Calculated properties

1. lanthanum gold sulfide (La$_{5}$AuS$_{8}$) (I$\bar{4}$): GGA-PBEsol lowest optical phonon at the zone centre (negative if imaginary) -37.38 cm⁻¹, mean electronic relative permittivity 9.954, long-wavelength refractive index (mean over directions) 3.155
2. Nb5Cu (Cmmm), on the lattice of V5Cu: r2SCAN meta-GGA lowest optical phonon at the zone centre (negative if imaginary) 135.9 cm⁻¹
3. strontium manganese fluoride (SrMnF$_{6}$) (R$\bar{3}$m): r2SCAN meta-GGA lowest optical phonon at the zone centre (negative if imaginary) -44.13 cm⁻¹
4. Sc2O2S (P-3m1): GGA-PBEsol lowest optical phonon at the zone centre (negative if imaginary) 195.1 cm⁻¹
5. NaCaAt3 (P63/mmc), at 3 GPa: GAM lowest optical phonon at the zone centre (negative if imaginary) -68.32 cm⁻¹, mean electronic relative permittivity 4.355, long-wavelength refractive index (mean over directions) 2.087, birefringence (extraordinary less ordinary index) -0.075
6. intermetallic AuRh (P$\bar{6}$m2): MACE-MPA-0 (machine-learned potential) lowest optical phonon at the zone centre (negative if imaginary) 63.57 cm⁻¹
7. Cs2 I2 K1 Na1 O1 (Immm), +1.2% biaxial strain in the (001) plane: r2SCAN meta-GGA lowest optical phonon at the zone centre (negative if imaginary) 23.96 cm⁻¹, mean electronic relative permittivity 2.947, long-wavelength refractive index (mean over directions) 1.717
8. intermetallic MgLaCu$_{2}$ (Fm$\bar{3}$m), +1.2% biaxial strain in the (111) plane: HSE12s lowest optical phonon at the zone centre (negative if imaginary) 61.74 cm⁻¹
9. ordered CdS$_{0.5}$Te$_{0.5}$ (P3m1): GGA-PBEsol lowest optical phonon at the zone centre (negative if imaginary) 30.20 cm⁻¹, mean lattice thermal conductivity at 300 K 4.040 W/(m K), lattice thermal conductivity across the c axis at 300 K 4.333 W/(m K), lattice thermal conductivity along the c axis at 300 K 3.452 W/(m K), mean lattice thermal conductivity at 300 K with a single isotope of each element 4.103 W/(m K)
10. RbAgGaF5 (Pmmm): GGA-PBEsol lowest optical phonon at the zone centre (negative if imaginary) -52.35 cm⁻¹, mean electronic relative permittivity 2.335, long-wavelength refractive index (mean over directions) 1.528
11. Mo1 O8 Si1 Y2 (I$\bar{4}$), -1.2% biaxial strain in the (001) plane: GGA-PBEsol lowest optical phonon at the zone centre (negative if imaginary) 71.19 cm⁻¹, mean electronic relative permittivity 4.758, long-wavelength refractive index (mean over directions) 2.181, birefringence (extraordinary less ordinary index) -0.090
12. As1 In1 S1 (P2$_{1}$/m): r2SCAN meta-GGA lowest optical phonon at the zone centre (negative if imaginary) -30.55 cm⁻¹